Compound	Symmetry	Method	Rigidity modulus [GPa]	Modulus of elasticity [GPa]	Poisson's ratio σ	Crystal density [g cm⁻³]	Bulk modulus (K) [GPa]	Universal elastic anisotropy index
intermetallic CoRh$_2$Ir$_2$	Immm, #71	r2SCAN meta-GGA	167	422	0.26	16.1	295	0.35
iridium zinc boride (Ir$_2$Zn$_2$B)	Cmcm, #63	r2SCAN meta-GGA	83.6	222	0.33	13.8	216	0.80
intermetallic CaNiGa$_2$	Cmcm, #63	r2SCAN meta-GGA	38.6	97.1	0.26	5.50	63.2	0.68
strontium bismuth nitride (Sr$_9$Bi$_3$N$_2$)	P-3m1, #164	r2SCAN+rVV10	25.4	61.9	0.22	5.48	36.4	0.34
intermetallic TiRuRh$_2$	P4/mmm, #123	r2SCAN meta-GGA	125	323	0.29	10.6	258	0.98
manganese hafnium sulfide (MnHf$_2$S$_4$)	C2/m, #12	r2SCAN meta-GGA	46.5	116	0.25	6.67	75.3	0.34
Co2NiAl4	R-3m	r2SCAN meta-GGA	101	249	0.24	5.31	159	0.02
MoN$_2$F$_5$	Immm, #71	r2SCAN+U+rVV10	10.5	26.3	0.26	2.83	9.9	15
C14 ScOs$_2$	-	r2SCAN meta-GGA	66.4	183	0.38	14.3	252	0.00
vanadium platinum silicide (VPtSi)	Pnma, #62	r2SCAN meta-GGA	102	257	0.27	10.5	181	0.16
intermetallic SrAu$_{11}$Ga	C2/m, #12	r2SCAN meta-GGA	18.6	52.8	0.42	15.5	109	1.9
ScCr2Ga4	I4/mmm	r2SCAN meta-GGA	61.8	151	0.22	6.42	89.1	0.22
Ni2RuAl3	P4/mmm	r2SCAN meta-GGA	108	271	0.26	6.72	187	0.31
GaTeSe2	Pm	r2SCAN+rVV10	13.4	33.8	0.26	5.08	21.8	1.1
intermetallic V$_3$MoRu$_2$	Cmmm, #65	r2SCAN meta-GGA	118	309	0.30	9.16	262	0.18
Ag2NiO3	P-3m1	r2SCAN+U	24.3	69.3	0.43	7.96	159	3.8